| Compound | Case | Method | Remark | Result |
|---|---|---|---|---|
| F-terminated monoclinic HfO2(001) (7.6 bridging F/nm²) | B atom (bonded to 3 Cl, and to O of the surface) of intact adsorbed BCl3, areal coverage of 0.95 per square nanometer | HSE06 ΔSCF on r2SCAN+rVV10 geometries | not checked against measurements; one of several forms of this termination; the surface is metastable, as it has a lower form; partly dissociated, with a bond stretched by over 18% | B 1s core-level shift with respect to B bound to 3 Cl atoms in gaseous BCl3 -1.78 eV |
| adsorbate-free Co(0001) | B atom (in BCl2; bonded to 2 Cl, and to 3 Co of the surface) of the adsorbed product of the step BCl3 → BCl2* + Cl*, areal coverage of 1.19 per square nanometer | PBEsol ΔSCF on r2SCAN+rVV10 geometries | not checked against measurements; the product may have lower forms | XPS chemical shift of B 1s vs. B bonded to 3 Cl in BCl3(g) (adsorbate-free surface work function added) -4.30 eV |